DFT results

Calculations on the (Mg(C) + Hᵢ) complex in diamond (C) (charge 0, spin 1/2, about Cs symmetry, nucleus: Mg with 1 H at 1.56 Å and 10 C at 1.80 to 2.49 Å, part of the defect, 1.8 Å from the atom with the most spin) with r²SCAN on HSE06 geometries (remark: the isotropic part lacks core polarization) yield a ²⁵Mg isotropic hyperfine coupling constant of 9.67 MHz and an axial component b of the ²⁵Mg hyperfine tensor (A∥ = A_iso + 2b) of -6.81 MHz.

With DD-PBE0 on HSE06 geometries, we obtain for the (F(O) + N(O)) complex in rock-salt MgO (charge +1, spin 1/2, about C2 symmetry, nucleus: Mg with 5 O at 2.05 to 2.11 Å and 1 N at 2.17 Å, 2.17 Å from the atom with the most spin, mean of 2 alike) (remark: the isotropic part lacks core polarization) a ²⁵Mg isotropic hyperfine coupling constant of -5.10 MHz and an axial component b of the ²⁵Mg hyperfine tensor (A∥ = A_iso + 2b) of -1.82 MHz.

Calculations on the (Mg(Hf) + Y(Hf)) complex in HfZrO₄ (space group No. 7) (polar orthorhombic phase, Hf and Zr in alternate (001) planes, charge 0, spin 1/2, about C1 symmetry, nucleus: Mg with 6 O at 1.98 to 2.32 Å, part of the defect, 3.04 Å from the atom with the most spin) with HSE06 hybrid DFT (remark: a lower, rearranged state exists; the isotropic part lacks core polarization) yield a ²⁵Mg isotropic hyperfine coupling constant of 0.37 MHz and an axial component b of the ²⁵Mg hyperfine tensor (A∥ = A_iso + 2b) of -0.12 MHz.